ordered HfS₀.₅SeTe₀.₅ [#156] | rVV10 (remark: without LO-TO splitting) | top zone-centre optical mode: 281 cm⁻¹